Crystal  Case  Method  Remark  Nuclear quadrupole coupling constant C_Q of ⁶⁷Zn [MHz]
amorphous InGaZnO4  Zn atom (bonded to 5 O; 3.93 Å from the defect) at an O vacancy (charge 0; the missing O was bonded to 1 In, 1 Ga and 2 Zn; nearest metals Ga at 1.8 Å, In at 2.3 Å, Zn at 2.5 Å, Zn at 2.5 Å and Zn at 3.2 Å)  HSE06 on r²SCAN geometries  such values missed their lab check; a learned potential made the glass; the sign means little, as η is near 1  -15.7
amorphous In-Zn mixed oxide with a molar In-to-Zn ratio of 1:3  Zn atom (bonded to 4 O at 1.92 to 2.05 Å), defect-free, quenched sample 3  HSE06 on r²SCAN geometries  such values missed their lab check; a learned potential made the glass  27.6
amorphous InGaZnO_x (In/Ga/Zn molar ratio 1/3/6)  Zn atom (bonded to 4 O; to 5 O without the defect; 2.88 Å from the defect) at interstitial H (charge -1; as H on metal; nearest metals Zn at 1.6 Å, Zn at 1.7 Å, Ga at 2.3 Å, Zn at 2.9 Å and Zn at 3.0 Å)  LAK on r²SCAN geometries  such values missed their lab check; a learned potential made the glass; usually not the lowest form at this charge  13.5